When the etch step HF(g) → F (on 1 Ga) + H (on 1 O) (HF splitting its H-F bond, starting over Ga and O) on clean amorphous InGaZnO4 surface (1.16 nm² cell) is calculated with ωB97M-V//r²SCAN+rVV10 (remark: not checked against measurements; one patch of a glass that a learned potential made; other bonds change too), the ΔE of the same dissociation (separated reactants → most stable product found, not necessarily bonded as written) is -1.89 eV.
When the etch step *ZnF2 + HF(g) → *ZnF2-F + H (on 1 O) (HF splitting its H-F bond) on fluorinated w-ZnO(10-10) (11.9 F/nm²) (1.34 nm² cell) is calculated with r²SCAN+rVV10 (remark: not checked against measurements; an adsorbed atom ends beneath the surface; other bonds change too; the surface is metastable, as it has a lower form), the ΔE of the same dissociation (separated reactants → most stable product found, not necessarily bonded as written) is -1.18 eV.
We ran rev-vdW-DF2//r²SCAN+rVV10 on the etch step HCl(g) → Cl (on 1 Ti) + H (on 1 O) (HCl splitting its H-Cl bond, starting over Ti and O) on fluorinated anatase TiO2(001), with 4.7 terminal F per nm² (1.28 nm² cell) (remark: not checked against measurements; other bonds change too) and found that its ΔE of the same dissociation (separated reactants → most stable product found, not necessarily bonded as written) is -0.54 eV.
When the etch step HF(g) → F (on 2 Hf) + H (on 1 O) (HF splitting its H-F bond, starting over Hf and O) on clean (001)-oriented slab of monoclinic HfO2 (1.06 nm² cell) is calculated with r²SCAN+rVV10 (remark: not checked against measurements; other bonds change too; the surface is metastable, as it has a lower form), the ΔE of the same dissociation (separated reactants → most stable product found, not necessarily bonded as written) is -3.18 eV.